amorphous HfO2 with 6.7 OH/nm², reaction Hf(NO3)4 → Hf(NO3)3* + NO3* at a full inhibitor layer of acetic acid (bound by AcOH + OH* → C2H3O2* + H2O; 6.7 per nm²), slab cell with a surface area of 1.19 nm²
functional: rev-vdW-DF2//r²SCAN+rVV10
remark: not checked against measurements; a surface atom is drawn up, over an unknown barrier; one patch of a glass that a learned potential made
reaction energy (from the separated reactants to the adsorbed products): 0.71 eV